{"compound": "Heusler Fe₂GeTi", "method": "DFT-r2SCAN", "average frequency weighted by the Fe partial VDOS [cm-1]": 257, "average frequency weighted by the Ti partial VDOS [cm-1]": 280, "average frequency weighted by the Ge partial VDOS [cm-1]": 212}
{"compound": "FeLi₃Na₂O₄", "space_group": "#58", "method": "r2SCAN+U", "average frequency weighted by the Na partial VDOS [cm-1]": 184, "average frequency weighted by the Li partial VDOS [cm-1]": 454, "average frequency weighted by the Fe partial VDOS [cm-1]": 282, "average frequency weighted by the O partial VDOS [cm-1]": 382}
{"compound": "Ba5Ho8Mn4O21", "space_group": "I4/m", "method": "r2SCAN+U", "average frequency weighted by the Ba partial VDOS [cm-1]": 100, "average frequency weighted by the Ho partial VDOS [cm-1]": 143, "average frequency weighted by the Mn partial VDOS [cm-1]": 229, "average frequency weighted by the O partial VDOS [cm-1]": 366}
{"compound": "anti-PbCl2-type Rb₂S", "method": "r2SCAN+rVV10", "average frequency weighted by the Rb partial VDOS [cm-1]": 73, "average frequency weighted by the S partial VDOS [cm-1]": 151}